Simulation summary

## tetragonal MgAg4F6 (P4/mnc)
r²SCAN results
average Bader charge of Ag: 0.76 e
average Bader charge of Mg: 1.77 e
average Bader charge of F: -0.80 e

## Tm2CdGe2 (P4/mbm)
r²SCAN results
average Bader charge of Tm: 1.51 e
average Bader charge of Cd: -0.38 e
average Bader charge of Ge: -1.32 e

## tetragonal MnKP (P4/nmm)
r2SCAN+rVV10 results
average Bader charge of K: 0.73 e
average Bader charge of Mn: 0.85 e
average Bader charge of P: -1.58 e

## orthorhombic GaAu2Cu4 (Cmmm)
r²SCAN results
average Bader charge of Cu: 0.13 e
average Bader charge of Au: -0.50 e
average Bader charge of Ga: 0.47 e

## trigonal InLaGe (P3m1)
r²SCAN results
average Bader charge of La: 1.44 e
average Bader charge of In: -0.37 e
average Bader charge of Ge: -1.08 e

## BaCu4Al8 (I4/mmm)
r²SCAN results
average Bader charge of Ba: 0.89 e
average Bader charge of Cu: -1.09 e
average Bader charge of Al: 0.43 e

## orthorhombic Hg2TlRbSe4 (I222)
r2SCAN+rVV10 results
average Bader charge of Rb: 0.82 e
average Bader charge of Tl: 0.75 e
average Bader charge of Hg: 0.36 e
average Bader charge of Se: -0.57 e

## La2PtAs (Cmcm)
r2SCAN+rVV10 results
average Bader charge of La: 1.58 e
average Bader charge of Pt: -1.50 e
average Bader charge of As: -1.66 e